* SrAg₂ZrSn₂ (R3m), +1.6% isotropic strain within the (0001) plane: AM05 calculated band gap 0.0 eV